Computed values

Formula	Theory	Remark	Result
Mo(321) with adsorbed MoOBr4	rev-vdW-DF2	some starts fell apart, so it may be short-lived	shortest bond from adsorbate Mo to surface Mo 2.57 Å; minimum adsorbate–surface Br–Mo distance 2.61 Å; minimum adsorbate–surface O–Mo distance 2.00 Å; longest Mo–Br bond in the adsorbed species 2.93 Å; d(Mo–O) in the adsorbate 2.02 Å
MoF adsorbed on Mo/N-terminated β-Mo2N(001)	rev-vdW-DF2	-	shortest bond from adsorbate Mo to surface Mo 2.57 Å; d(Mo–F) in the adsorbate 1.89 Å